Simulation summary

optB88-vdW gives the (11-20) surface of ScInN2 (space group P3m1) (7.1 Å film) an ionization potential of 4.89 eV. DFT (PBEsol) predicts that oxygen at the nitrogen position (next to 6 Nb) in hexagonal ordered Ta0.25Nb0.75N (space group P-6m2, no. 187) (x_O = 6.25%) has a density of states within about 0.4 eV of the Fermi level of 0.182 states/eV per atom. DFT (PBEsol) gives the (100) facet of orthorhombic Ni2GaSb (nickel gallium antimonide) (space group Pmn2_1, no. 31) (5.5 Å thick layer) a density of states within about 0.2 eV of the Fermi level of 0.666 states/eV per atom. DFT (r2SCAN) predicts that lanthanum at the yttrium position (site 2 of 3) in rhombohedral Y3ScO6 (yttrium scandium oxide) (space group R3, no. 146) (1 of 9 replaced) has a calculated widest gap near the Fermi level of 4.908 eV and a calculated gap between filled and empty levels of 4.908 eV. DFT (PBE) predicts that iron at the gallium position (next to 3 As and 1 P) in trigonal Ga6P3As2Sb (space group P3m1, no. 156) (x_Fe = 5.56%) (remark: doubtful: the moment doesn't fit the electron count, so bands are partly filled on this k-mesh) has a calculated gap between filled and empty levels of 0.000 eV. DFT (r2SCAN) predicts that the (010) surface of ZnAsS (space group Pnma) (3.7 Å film) has a surface energy of 0.34 J/m². PET-OMat-S+D3(BJ) (machine-learned potential) gives monoclinic BiSbSeTe2 (space group P2/m, no. 10) a bulk modulus of 35 GPa. RPBE gives hexagonal Fe-Ru compound FeRu3(0001) (space group P6_3/mmc, no. 194) (4.2 Å thick layer) (remark: doubtful: it includes the strain energy of another functional's geometry) a surface energy of 2.42 J/m². MACE-MPA-0 (machine-learned potential) predicts that Cl substituting for O (site 2 of 5) in Mg2Zn3O5 (space group R3m) (1 in 15) has a substitution energy of 2.08 eV. DFT (r2SCAN) predicts that monoclinic Pd3Pt5Ge4Si4 (space group Cm, no. 8) has a density of states within about 0.4 eV of the Fermi level of 0.260 states/eV per atom. PET-OMat-S (machine-learned potential) gives monoclinic Ge2Si(100) (space group C2/m, no. 12) (11.9 Å slab, dangling bonds saturated with H) a surface energy relative to the bulk and H2 molecules of 0.178 J/m². PET-OMat-S (machine-learned potential) predicts that iron at the ruthenium position in marcasite-type RuTe2 (space group Pnnm, no. 58) (1 of 8 replaced) has a substitution energy of 0.53 eV. DFT (PBE) predicts that the (001) facet of monoclinic ZnTa2O6 (zinc tantalum oxide) (space group C2, no. 5) (5.8 Å thick layer) has an ionization potential of 5.92 eV. DFT (LDA) gives the (11-20) facet of rhombohedral NaYF4 (sodium yttrium fluoride) (space group R-3m, no. 166) (5.7 Å thick layer) an ionization potential of 7.96 eV. revPBE predicts that a slab cut parallel to the (110) plane of KCl (potassium chloride) (≈11 Å thick, K → Na substitution at the outermost K sites) has an ionization potential of 5.85 eV. DFT (PBE) gives monoclinic ordered Cs0.5K0.5Cl (space group C2/m, no. 12) (remark: doubtful: it includes the strain energy of another functional's geometry) an energy of mixing from KCl and CsCl in the Pm-3m structure of 27.78 meV/atom. rVV10 predicts that a neutral niobium-on-tungsten antisite defect (next to 3 S and 3 Se) in triclinic NbWS3Se (space group P1, no. 1) (24-site supercell) has a density of states within about 0.4 eV of the Fermi level of 0.544 states/eV per atom. DFT (PBE) predicts that rhombohedral Au-Ag compound AuAg (space group R-3m, no. 166) has a lattice constant a of 2.921 Å and a lattice constant c of 14.46 Å. DFT (PBE) predicts that rock-salt NbC(001) (space group Fm-3m, no. 225) (6.7 Å thick layer) has a density of states within about 0.2 eV of the Fermi level of 0.398 states/eV per atom. DFT (PBEsol) predicts that Cl substituting for N in rock-salt ThN (space group Fm-3m) (1 in 16) has a density of states within about 0.4 eV of the Fermi level of 0.424 states/eV per atom. DFT (PBEsol) predicts that tin at the gallium position in rhombohedral ordered ScIn0.5Ga0.5O3 (space group R3, no. 146) (1 of 4 replaced) has a substitution energy of 1.99 eV. SevenNet-l3i5 (machine-learned potential) predicts that monoclinic ordered MgS0.5Te0.5(010) (space group Cm, no. 8) (8.7 Å thick layer) has a surface energy of 0.32 J/m². PET-OMat-S (machine-learned potential) gives orthorhombic Ti2HfCN2(010) (space group Imm2, no. 44) (4.3 Å thick layer) a surface energy of 1.41 J/m². PET-MAD-S 1.6+D3(BJ) (machine-learned potential) predicts that a two-dimensional crystal of monoclinic SnPtS2Se2 (space group Pm, no. 6) (1 ML) has a formation energy of -0.40 eV per atom. DFT (PBEsol) gives a neutral vacant barium site in B1 BaS (sulfur-rich, 32 atoms/cell) (remark: doubtful) a formation energy of 2.97 eV. PBE+D3(BJ) predicts that a two-dimensional crystal of monoclinic MoSTe (space group Cm, no. 8) (1 ML) has a cleavage energy of 0.52 J/m². DFT (PBEsol) predicts that bcc Nb(311) (4.0 Å thick layer) has a mean distance to the nearest neighbour of 2.521 Å, a distance between the film's outermost nuclei of 2.719 Å and a shortest distance between two atoms of 2.429 Å. DFT (PBEsol) predicts that trigonal ordered Mg0.25Cd0.25Zn0.5S(11-20) (space group P3m1, no. 156) (7.8 Å thick layer) has an electron affinity of 3.72 eV. DFT (PBE) gives trigonal ordered PbS0.5Se0.5 (space group P3m1, no. 156) a formation energy of -0.48 eV per atom. vdW-DF2 predicts that the (001) facet of guanajuatite (Bi2Se3) (11.4 Å thick layer) has an electron affinity of 4.40 eV. DFT (PBE) predicts that trigonal AlBN2(11-20) (space group P3m1, no. 156) (8.6 Å thick layer) has an electron affinity of 2.40 eV. DFT (PBEsol) gives monoclinic Nb6O3SiC2 (space group C2, no. 5) a volume of 11.9 Å³ per atom.